Computed values

- Ga2Ru3La5 in I2_13, no. 199, germanium dopant on a gallium site, site fraction 1/8: r2SCAN meta-GGA calculated gap between filled and empty levels 0.000 eV
- breyite (CaSiO3) in P-1, no. 2: GW (G0W0@r2SCAN) calculated widest gap near the Fermi level 7.370 eV, calculated gap between filled and empty levels 7.370 eV
- Ga4PdSc5 in P4/mmm, no. 123, (101) slab, film thickness 13.0 Å: r2SCAN meta-GGA mean distance to the nearest neighbour 2.798 Å, distance between the film's outermost nuclei 12.30 Å, shortest distance between two atoms 2.617 Å
- RbNa4I5 in C2/m, (010) surface, 4.6 Å film: HSE03 calculated band gap 4.27 eV